Simulation summary

RuNi2CoLa8 (space group P2/m) / DFT-r2SCAN / absorption of a small sphere in water (400 to 700 nm) 15 μm²/μm³ / absorption of a small sphere in water (700 to 1350 nm) 5.1 μm²/μm³
SrBaK2Br6 (space group P21/c) / r2SCAN+rVV10 / volume 37.3 Å³ per atom
CaCsAsS4 (space group P21/m) / r2SCAN+rVV10 / electron mass (along b) 0.48 m_e / electron mass (along [101]) 1.4 m_e / electron mass (at 20° from [10−1]) 3.0 m_e
NbMnLaSrO6 (space group Pc) / r2SCAN+U / distance to the next valence band of its spin 0.00 eV
CoMn2Cr (space group Fm-3m) / DFT-r2SCAN / calculated whole band gap of the insulating spin 0.45 eV
K2PmTbSe4 (space group P2/m) / r2SCAN+rVV10 / hole mass (along a) 0.53 m_e / hole mass (along b) 0.53 m_e / hole mass (normal to the ab plane) 2.8 m_e
Hg2B12H12 (space group P21/c) / DFT-r2SCAN / nearest neighbours (B–H) 1.19 Å / nearest neighbours (Hg–H) 1.89 Å
TiBeLa3S7 (space group P63) / DFT-r2SCAN / energy of formation -2.08 eV per atom
NbSeBr3 (space group P2/c) / r2SCAN + SOC / valence spin splitting 0.00 meV / valence spin splitting coefficient α 0.00 eV Å / conduction spin splitting 0.00 meV / conduction spin splitting coefficient α 0.00 eV Å
YbGeF7 (space group P21) / DFT-r2SCAN / energy above hull 0.0 meV/atom / cohesive energy 4.65 eV/atom / density 5.37 g/cm³ / formation energy with spin-orbit coupling -3.328 eV/atom
Ga3Cu2 (space group C2/c) / DFT-r2SCAN / plasma frequency 6.44 eV / rms Fermi velocity 9.03 ×10⁵ m/s / resistivity times mean free path 11.3 ×10⁻¹⁶ Ω m² / lowest plasma frequency 6.20 eV / highest plasma frequency 6.88 eV / resistivity times mean free path along best axis 9.96 ×10⁻¹⁶ Ω m²
Pd3IrTe8 (space group C2/m) / r2SCAN+rVV10 / calculated band gap 0.00 eV
Ca2Mg17 (space group R-3m) / DFT-r2SCAN / unscreened plasma energy of free electrons 4.34 eV / least unscreened plasma energy over polarisations 4.23 eV / lowest plasmon 10.40 eV / plasmonic quality −ε1/ε2 at 633 nm 1.7 / sunlight absorbed by an opaque piece 18 % / daylight through a 10 nm film 25 %
CeNa3I6 (space group C2) / r2SCAN+U / calculated least direct gap 2.11 eV / calculated band gap with spin-orbit coupling 2.04 eV
Y6As2P3S (space group C2/m) / DFT-r2SCAN / absorption of a small sphere in water (400 to 700 nm) 11 μm²/μm³ / absorption of a small sphere in water (700 to 1350 nm) 5.6 μm²/μm³
Sc4BiN2S (space group P-6m2) / DFT-r2SCAN / mean Bader charge (Bi) -1.00 e / mean Bader charge (Sc) 1.64 e / mean Bader charge (N) -2.05 e / mean Bader charge (S) -1.45 e